Sc2Te3 (C2/m) was studied in r2SCAN+rVV10, where its formation energy equals -1.4 eV atom⁻¹.
Pt2SnY (P63/mmc) was studied in r²SCAN, where its formation energy equals -1.1 eV atom⁻¹.
KCu2SiSe4 (I-42m) was studied in r2SCAN+rVV10, where its cell volume per atom equals 22 Å³/atom.
CsO8ScW2 (P-3m1) was studied in r²SCAN, where its cell volume per atom equals 20 Å³/atom.
Within r²SCAN, Ba2PbSi2O6(SO4) (Pnma) is found to have a formation energy of -2.7 eV atom⁻¹.
GeMo4Nb2S12 (Pnnm) was studied in r²SCAN, where its cell volume per atom equals 20 Å³/atom.
Within r²SCAN, Ti2VBC2 (Cmcm) is found to have a formation energy of -0.9 eV atom⁻¹.
The (001) surface of VZn (P4/nmm) was studied in r²SCAN, where its work function equals 4.3 eV.
BBi5O21Si5Ti (P1) was studied in B3LYP, where its formation energy equals -2.3 eV atom⁻¹.
Within r2SCAN+rVV10, Mg2Sc2Te5 (P63/mmc) is found to have a rigidity modulus of 21 GPa and a Young modulus of 52 GPa.
Within r²SCAN, Ac3N11Si6 (P4bm) is found to have a formation energy of -1.5 eV atom⁻¹.
Within r²SCAN, AsCl2PSi2 (P3) is found to have a cell volume per atom of 29 Å³/atom.
AcGe3Ru(100) (Pm-3n) was studied in r²SCAN, where its γ_surf equals 0.9 J/m^2.
CaTi2VSb4 (Fmmm) was studied in r²SCAN, where its net spin moment equals 0.0 μB per atom.
Within r²SCAN, a neutral Bi vacancy in Y6AgBi2 (P-62m) (Bi-rich) is found to have a formation energy E_f of 3.8 eV.
Within r²SCAN, the (110) surface of MgZn2O3 (Cmc21) is found to have a γ_surf of 1.3 J/m^2.